First-principles data

CsHF (C2/m) was studied in GGA-PBEsol (remark: without LO-TO splitting), where its maximum zone-center phonon frequency (no LO-TO splitting) equals 4004 1/cm. BaCdO₂ (P3₁21) (on the lattice of BaZnO2) was studied in r²SCAN (remark: without LO-TO splitting), where its maximum zone-center phonon frequency (no LO-TO splitting) equals 682 1/cm. InGa₂Al₂As₅ (R3m) was studied in PET-OMat-S (machine-learned potential) (remark: without LO-TO splitting), where its maximum zone-center phonon frequency (no LO-TO splitting) equals 357 1/cm. PbMgSnTe3 (Imm2) was studied in GGA-PBEsol (remark: without LO-TO splitting), where its maximum zone-center phonon frequency (no LO-TO splitting) equals 184 1/cm.